Calculated properties

transition-state theory on HSE06-D3(BJ)//r²SCAN+rVV10 gives the reaction Mo(CO)6 → MoC6O6(NH2)* (in which the surface's Si-N bond parts, with what it took from the surface in brackets) at a full inhibitor layer of HCOOH (bound by HCOOH + NH2* → CHO2* + NH3; 4.3 per nm²) on amorphous Si<sub>3</sub>N<sub>4</sub> film surface with NH<sub>2</sub> and NH site densities of 4.3 and 4.3 nm⁻², respectively (surface cell area 1.16 nm², p = 10 Pa) (remark: not checked against measurements; its edge-sharing tetrahedra may be unusually reactive; one patch of a glass that a learned potential made; the slab has a lower form; with estimated vibrations) a log10(k/s⁻¹) from the adsorbed state at 250 °C of -3.1.

transition-state theory on optB88-vdW//r²SCAN+rVV10 predicts that the reaction O-H* + HfCp2Me2 → O-Hf(C5H5)2Me* + CH4 (HfCp2Me2 = bis(cyclopentadienyl)dimethylhafnium) at a full inhibitor layer of butanethiol (bound by BuSH + OH* → C4H9S* + H2O; 3.3 per nm²) on amorphous HfO<sub>2</sub> with 6.7×10¹⁴ OH/cm² (surface cell area 1.19 nm², p = 10 Pa) (remark: not checked against measurements; a spectator ligand has slipped on or left its metal; a surface atom is drawn up, over an unknown barrier; an unconfirmed saddle; one patch of a glass that a learned potential made; with estimated vibrations) has a log10(k/s⁻¹) from the adsorbed state at 250 °C of -9.6.

transition-state theory on rev-vdW-DF2//r²SCAN+rVV10 predicts that the reaction O-H* + Ru(dmbd)(CO)3 → O-Ru(CO)3(dmbd·H)* (Ru(dmbd)(CO)3 = tricarbonyl(2,3-dimethylbutadiene)ruthenium) on amorphous Al<sub>2</sub>O<sub>3</sub> with 7.2×10¹⁴ OH/cm² (surface cell area 1.11 nm², p = 10 Pa) (remark: this method missed its lab check on sticking probabilities; a lower path may exist; one patch of a glass that a learned potential made; the slab has a lower form; with estimated vibrations) has a log10(k/s⁻¹) from the adsorbed state at 250 °C of 0.8.

transition-state theory on rev-vdW-DF2//r²SCAN+rVV10 gives the reaction O-[C3H9Si]* + AlMe3 → O-AlMe2* + [C3H9Si]Me (AlMe3 = trimethylaluminium) at a full inhibitor layer of (dimethylamino)trimethylsilane (bound by SiMe3(NMe2) + H* → SiC3H9* + C2H7N; 2.8 per nm²) on amorphous SiO<sub>2</sub> with 4.1×10¹⁴ OH/cm² (surface cell area 1.45 nm², p = 10 Pa) (remark: not checked against measurements; one patch of a glass that a learned potential made; the slab has a lower form; with estimated vibrations) a log10(k/s⁻¹) from the adsorbed state at 250 °C of -7.9.

transition-state theory on optB88-vdW//r²SCAN+rVV10 predicts that the reaction AcOH → C2H3O2* + H* (by C-H scission; AcOH = acetic acid) on bare Mo(110) (1.12 nm² cell, gas at 10 Pa) (remark: r2SCAN+rVV10 missed its lab check on sticking probabilities; the adsorbed molecule has a nearly broken bond; with estimated vibrations) has a log10(k/s⁻¹) from the adsorbed state at 250 °C of 6.5.

transition-state theory on rev-vdW-DF2//r²SCAN+rVV10 gives the reaction [C4H9S]* + HfCl4 → Cl* + [C4H9S]HfCl3 at a full inhibitor layer of butanethiol (bound by BuSH + OH* → C4H9S* + H2O; 5.7 per nm²), less one molecule per cell, on Co native oxide surface model: wurtzite CoO(0001), 5.7 OH/nm², all bridging (surface cell area 1.40 nm², p = 10 Pa) (remark: not checked against measurements; from a constrained structure, not a true saddle; the constraint may raise the top; the products lie above the transition state; this method nearly closes the oxide's gap; with estimated vibrations) a log10(k/s⁻¹) from the adsorbed state at 250 °C of 0.0.

transition-state theory on optB88-vdW//r²SCAN+rVV10 gives the reaction Ru(acac)2(CO)2 → Ru(acac)(CO)2* + acac* (Ru(acac)2(CO)2 = bis(acetylacetonato)dicarbonylruthenium) on Cu<sub>2</sub>O(100) with bridging OH at an areal density of 5.6/nm², standing in for copper's native oxide (surface cell area 1.43 nm², p = 10 Pa) (remark: r2SCAN+rVV10 missed its lab check on sticking probabilities; a lower path may exist; with estimated vibrations) a log10(k/s⁻¹) from the adsorbed state at 250 °C of 1.0.

transition-state theory on rev-vdW-DF2//r²SCAN+rVV10 gives the reaction Ru(tmm)(CO)3 → Ru(tmm)(CO)2* + CO* (Ru(tmm)(CO)3 = tricarbonyl(trimethylenemethane)ruthenium) at a full inhibitor layer of butanethiol (bound by BuSH → C4H9S* + ½ H2; 6.1 per nm²), less one molecule per cell, on pristine Cu(111) (surface cell area 1.48 nm², p = 10 Pa) (remark: not checked against measurements; from a constrained structure, not a true saddle; the inhibitors move aside, over an unknown barrier; with estimated vibrations) a log10(k/s⁻¹) from the adsorbed state at 250 °C of -15.7.

transition-state theory on optB88-vdW//r²SCAN+rVV10 predicts that the reaction [C5H14NSi]* + Hf(NMe2)4 → NMe2* + [C5H14NSi]Hf(NMe2)3* (Hf(NMe2)4 = tetrakis(dimethylamido)hafnium) at a full inhibitor layer of (dimethylamino)trimethylsilane (bound by SiMe3(NMe2) → SiC5H14N* + ½ H2; 2.0 per nm²) on pristine W(110) (surface cell area 1.48 nm², p = 10 Pa) (remark: not checked against measurements; with estimated vibrations) has a log10(k/s⁻¹) from the adsorbed state at 250 °C of -14.7.

transition-state theory on optB88-vdW//r²SCAN+rVV10 predicts that the reaction AcOH → OAc* + H* (by O-H scission; AcOH = acetic acid) on amorphous WO<sub>3</sub> slab with a surface OH density of 4.1 per nm², modeling the native oxide on tungsten (surface cell area 1.46 nm², p = 10 Pa) (remark: r2SCAN+rVV10 missed its lab check on sticking probabilities; a higher saddle may lie on the way; an unconfirmed saddle; one patch of a glass that a learned potential made; with estimated vibrations) has a log10(k/s⁻¹) from the adsorbed state at 250 °C of 5.2.

transition-state theory on rev-vdW-DF2//r²SCAN+rVV10 predicts that the reaction O-[C4H12NSi]* + MoCl5 → O-MoCl4* + [C4H12NSi]Cl* at a full inhibitor layer of bis(dimethylamino)dimethylsilane (bound by SiMe2(NMe2)2 + H* → SiC4H12N* + C2H7N; 2.0 per nm²), less one molecule per cell, on amorphous TiO<sub>2</sub> with 4.1×10¹⁴ OH/cm² (surface cell area 1.46 nm², p = 10 Pa) (remark: not checked against measurements; an unconfirmed saddle; one patch of a glass that a learned potential made; with estimated vibrations) has a log10(k/s⁻¹) from the adsorbed state at 400 °C of 0.8.

transition-state theory on optB88-vdW//r²SCAN+rVV10 gives the reaction [C5H4N]* + Mo(NtBu)2(NMe2)2 → NMe2* + [C5H4N]Mo(NtBu)2(NMe2)* (Mo(NtBu)2(NMe2)2 = bis(tert-butylimido)bis(dimethylamido)molybdenum) at a full inhibitor layer of pyridine (bound by pyridine → C5H4N* + ½ H2; 4.5 per nm²), less one molecule per cell, on TiN (100), bare (surface cell area 1.78 nm², p = 10 Pa) (remark: not checked against measurements; from a constrained structure, not a true saddle; with estimated vibrations) a log10(k/s⁻¹) from the adsorbed state at 250 °C of -30.5.

transition-state theory on optB88-vdW//r²SCAN+rVV10 gives the reaction Si2H6 → SiH3* + SiH3* on pristine Si<sub>0.5</sub>Ge<sub>0.5</sub>(100) with tilted dimers in a p(2×2) arrangement (surface cell area 1.22 nm², p = 10 Pa) (remark: r2SCAN+rVV10 missed its lab check on sticking probabilities; a lower path may exist; one random arrangement of the alloy; with estimated vibrations) a log10(k/s⁻¹) from the adsorbed state at 250 °C of 3.7.

transition-state theory on rev-vdW-DF2//r²SCAN+rVV10 predicts that the reaction HfCp(NMe2)3 → Hf(NMe2)3* + C5H5* (HfCp(NMe2)3 = (cyclopentadienyl)tris(dimethylamido)hafnium) on clean TiSi<sub>2</sub>(001) with the C54 structure (surface cell area 1.57 nm², p = 10 Pa) (remark: this method missed its lab check on sticking probabilities; a higher saddle may lie on the way; the adsorbed molecule has a nearly broken bond; the slab has a lower form; with estimated vibrations) has a log10(k/s⁻¹) from the adsorbed state at 250 °C of 7.2.

transition-state theory on optB88-vdW//r²SCAN+rVV10 predicts that the reaction MoO2Cl2 → MoO2Cl* + Cl* at a full inhibitor layer of acetylacetone (enol) (bound by Hacac → C5H7O2* + ½ H2; 2.7 per nm²) on pristine Co(0001) (surface cell area 1.47 nm², p = 10 Pa) (remark: not checked against measurements; from a constrained structure, not a true saddle; the adsorbed precursor is ionized, so this holds only at about one per cell; the top may be a constrained point on the way into the layer; with estimated vibrations) has a log10(k/s⁻¹) from the adsorbed state at 400 °C of 8.2.

transition-state theory on optB88-vdW//r²SCAN+rVV10 gives the reaction RuCpEt(CO)2 → Ru(C5H5)Et(CO)* + CO (RuCpEt(CO)2 = dicarbonyl(cyclopentadienyl)(ethyl)ruthenium) on hydroxylated ZrO<sub>2</sub>(-111) in the monoclinic phase, with 4.5 bridging OH/nm² (surface cell area 1.33 nm², p = 10 Pa) (remark: r2SCAN+rVV10 missed its lab check on sticking probabilities; with estimated vibrations) a log10(k/s⁻¹) from the adsorbed state at 250 °C of -3.7.

transition-state theory on optB88-vdW//r²SCAN+rVV10 gives the reaction HfCp(NMe2)3 → Hf(C5H5)(NMe2)2* + NMe2* (HfCp(NMe2)3 = (cyclopentadienyl)tris(dimethylamido)hafnium) at a full inhibitor layer of C6H6 (bound by C6H6 → C6H6*; 2.5 per nm²) on pristine Ru(0001) (surface cell area 1.57 nm², p = 10 Pa) (remark: not checked against measurements; includes a rearrangement of the surface; the inhibitors move aside, over an unknown barrier; with estimated vibrations) a log10(k/s⁻¹) from the adsorbed state at 250 °C of -13.1.

transition-state theory on optB88-vdW//r²SCAN+rVV10 gives the reaction N-H* + Si2H6 → N-SiH3* + SiH4 on amorphous Si2N2O with 1.7 NH2, 3.4 OH and 3.4 NH per nm² (1.18 nm² cell, gas at 10 Pa) (remark: r2SCAN+rVV10 missed its lab check on sticking probabilities; its edge-sharing tetrahedra may be unusually reactive; one patch of a glass that a learned potential made; the slab has a lower form; with estimated vibrations) a log10(k/s⁻¹) from the adsorbed state at 250 °C of -4.0.

transition-state theory on ωB97M-V//r²SCAN+rVV10 gives the reaction Si-H* + SiCl4 → Si-SiCl3* + HCl on (110)-oriented silicon terminated with one hydrogen per topmost surface atom (surface cell area 1.25 nm², p = 10 Pa) (remark: r2SCAN+rVV10 missed its lab check on sticking probabilities; with estimated vibrations) a log10(k/s⁻¹) from the adsorbed state at 250 °C of -17.7.

transition-state theory on HSE06-D3(BJ)//r²SCAN+rVV10 gives the reaction [C6H6N]* + MoO2Cl2 → Cl* + [C6H6N]MoO2Cl at a full inhibitor layer of aniline (bound by aniline + OH* → C6H6N* + H2O; 2.7 per nm²) on amorphous MoO<sub>3</sub> with 4.1 × 10¹⁴ OH/cm² (model of Mo native oxide) (surface cell area 1.46 nm², p = 10 Pa) (remark: not checked against measurements; an unconfirmed saddle; its electronic state is in doubt; one patch of a glass that a learned potential made; with estimated vibrations) a log10(k/s⁻¹) from the adsorbed state at 400 °C of 3.8.

transition-state theory on rev-vdW-DF2//r²SCAN+rVV10 predicts that the reaction O-H* + MoO2Cl2 → O-MoOCl2(OH)* at a full inhibitor layer of aniline (bound by aniline + OH* → C6H6N* + H2O; 3.9 per nm²), less one molecule per cell, on amorphous Ta<sub>2</sub>O<sub>5</sub> with 4.7×10¹⁴ OH/cm² (surface cell area 1.27 nm², p = 10 Pa) (remark: not checked against measurements; an unconfirmed saddle; one patch of a glass that a learned potential made; the slab has a lower form; with estimated vibrations) has a log10(k/s⁻¹) from the adsorbed state at 400 °C of 5.2.

transition-state theory on rev-vdW-DF2//r²SCAN+rVV10 gives the reaction RuCp2 → Ru(C5H5)* + C5H5* (RuCp2 = bis(cyclopentadienyl)ruthenium) on NiAl (110), bare (surface cell area 0.92 nm², p = 10 Pa) (remark: this method missed its lab check on sticking probabilities; a higher saddle may lie on the way; a lower path may exist; other bonds change too; the saddle covers only part of the step; with estimated vibrations) a log10(k/s⁻¹) from the adsorbed state at 250 °C of -2.0.